Compound  Symmetry  Functional  net spin moment [μB per atom]
RbScSe2  R-3m  r2SCAN+rVV10  0.0